r²SCAN gives the Sn<sub>Ta</sub> defect in tantalum pentoxide (Cmmm) (25% Sn doping) a computed largest E<sub>g</sub> near the Fermi energy of 2.701 eV and a computed HOMO-LUMO gap of 0.000 eV. In the lab, undoped Ta2O5 (orthorhombic) shows a band gap of 4.1 eV. DD-r2SCANH predicts that the Se<sub>Sn</sub> defect in Sn<sub>6</sub>SiO<sub>8</sub> (F-43m) (16.7% Se doping) (remark: doubtful: the cell's symmetry or starting geometry may have kept it from a lower structure) has a computed largest E<sub>g</sub> near the Fermi energy of 2.213 eV and a computed HOMO-LUMO gap of 2.213 eV. r²SCAN predicts that the (100) surface of WCo3 (I4/mmm) (5.3 Å film) (remark: doubtful) has a WF of 4.58 eV. HSE06 predicts that the (010) surface of AgOF (C2/m) (7.2 Å film) (remark: doubtful: the cell's symmetry or starting geometry may have kept it from a lower structure) has a computed E<sub>g</sub> of 0.74 eV. PBEsol predicts that Sr<sub>2</sub>Ag<sub>2</sub>PBi (P3m1) has a density of states within about 0.2 eV of the Fermi energy of 0.089 states/eV per atom, a modulus of rigidity (Hill average) of 27.27 GPa, a Young's modulus E in the Hill approximation of 68.42 GPa, an elastic tensor component C<sub>11</sub> of 109.6 GPa, an elastic tensor component C<sub>12</sub> of 52.39 GPa and an elastic tensor component C<sub>13</sub> of 22.14 GPa. r²SCAN gives the (0001) surface of Al<sub>4</sub>Ir<sub>3</sub> (R-3m) (film thickness 13.5 Å) an avg. NN distance r<sub>NN</sub> of 2.508 Å, a film thickness (nucleus to nucleus) of 11.71 Å and a shortest interatomic distance d<sub>min</sub> of 2.481 Å. SevenNet-l3i5 (machine-learned potential) predicts that the (100) surface of KCuFCl2 (I4/mcm) (3.5 Å film) has a surface energy of 0.13 J/m^2. revTPSS predicts that CsCaHClF (Pmmm) has a volume per atom of 24.3 Å³ per atom. PET-MAD-S 1.6 (machine-learned potential) predicts that the Sn<sub>In</sub> defect (site 2 of 2) in Ga<sub>6</sub>In<sub>2</sub>AsSb<sub>7</sub> (P1) (1 out of 6) has a substitution energy E<sub>sub</sub> of 0.53 eV. PBEsol predicts that CrNi5C2N2 (Cm) has a formation energy per atom of 0.16 eV/atom. DD-RSH-CAM gives Na substituting for In in In2Si2O7 (C2/m) (1 in 6) a computed largest E<sub>g</sub> near the Fermi energy of 2.955 eV, a computed HOMO-LUMO gap of 2.045 eV, a net μ<sub>spin</sub> per cell of 2 μ_B and a maximum local spin moment of 0.714 μ_B. HSEsol predicts that AgCuB<sub>2</sub>F<sub>10</sub> (P4) has a computed E<sub>g</sub> of 0.00 eV. PET-OMat-S (machine-learned potential) gives MoTa<sub>7</sub> (R-3m) a volume per atom of 17.9 Å³ per atom. mTASK predicts that Ru2IrCo (P-6m2) has a density of states within about 0.4 eV of the Fermi energy of 0.931 states/eV per atom, a spin polarization near the Fermi level of 1.13 % and a maximum local spin moment of 1.981 μ_B. rVV10 predicts that an isolated sheet of Bi<sub>3</sub>Sb<sub>3</sub>S<sub>2</sub>Te<sub>7</sub> (P1) (1L nanosheet) has a cleavage energy of 0.40 J/m^2. r²SCAN gives the O<sub>C</sub> defect in CaC2-type yttrium dicarbide (1 out of 16) (remark: doubtful) an average distance from the dopant atom to the nearest neighboring atom of 1.426 Å. r²SCAN predicts that the As<sub>O</sub> defect (4-fold site) in VYO<sub>3</sub> (Pnma) (1 out of 24) has a substitution energy E<sub>sub</sub> of 8.19 eV. PBEsol predicts that the (001) surface of Mn (Pm-3n) (11.5 Å film) (remark: doubtful) has a net magnetic moment μ of 0.11 μ_B/atom. HSE06 predicts that the neutral V<sub>Nb</sub> defect (site 2 of 4) in Al<sub>3</sub>RuNb<sub>8</sub>C<sub>4</sub> (Imm2) (32-atom simulation cell) has a density of states within about 0.4 eV of the Fermi energy of 0.311 states/eV per atom. PBEsol gives the P<sub>S</sub> defect (4-fold site) in VCu<sub>3</sub>Ba<sub>2</sub>S<sub>6</sub> (C2/c) (1 out of 12) a substitution energy E<sub>sub</sub> of 1.27 eV. rev-vdW-DF2 predicts that the (110) surface of Rh<sub>2</sub>TaMg (P4/mmm) (film thickness 10.7 Å) has a computed E<sub>g</sub> of 0.00 eV. HSE06 gives the (11-20) surface of AlB2-type gadolinium diboride (film thickness 6.5 Å) a net magnetic moment μ of 2.43 μ_B/atom. WC gives WCo<sub>2</sub>SiGe (Cmcm) a formation energy per atom of 0.06 eV/atom. PBEsol predicts that a (110) surface slab of ZnCoFe (ca. 10 Å thick, outermost cobalt exchanged for iridium) has an avg. NN distance r<sub>NN</sub> of 2.409 Å, a thickness d from the bottommost to the topmost atom of 8.896 Å and a nearest-neighbor distance between a substituted site and the rest of the film of 2.433 Å. HSE06 predicts that the (010) surface of cotunnite-type europium(II) chloride (film thickness 8.8 Å) has a maximum local spin moment of 6.931 μ_B. MS-B86bl gives the neutral O<sub>i</sub> defect in PdMg<sub>3</sub> (P6<sub>3</sub>cm) (24-atom simulation cell) a density of states within about 0.4 eV of the Fermi energy of 0.382 states/eV per atom. PBEsol predicts that a neutral Pt vacancy (site 2 of 7) in Rh3Pt13 (Amm2) (32-atom cell) has a density of states within about 0.4 eV of the Fermi energy of 1.538 states/eV per atom. PBEsol gives the (001) surface of V2Pd3 (Cmcm) (6.5 Å film) (remark: doubtful) a surface energy of 2.01 J/m^2. r²SCAN gives RbAgF2 (R-3m) a lattice parameter a of 4.032 Å and a unit cell dimension c of 21.07 Å. BEEF-vdW predicts that the (100) surface of CdHgSSe (Pmn21) (10.6 Å film) (remark: doubtful: it includes the strain energy of another functional's geometry) has a surface energy of 0.24 J/m^2. PET-OMat-S (machine-learned potential) predicts that Nb<sub>2</sub>TiSi<sub>6</sub> (C222) has a Debye temperature Θ<sub>D</sub> from the average sound velocity of 646.4 K. r²SCAN gives the neutral C<sub>i</sub> defect in Mo<sub>13</sub>Nb<sub>3</sub> (Amm2) (32-atom supercell, Mo-rich conditions) an energy of formation of 1.07 eV.